DFT results

## LaIn₂Sn in P4/mmm
r²SCAN results
calculated band gap Eg: 0.00 eV

## BiGa₂Se₄ in P4/nnc
HSE results
calculated band gap Eg: 2.81 eV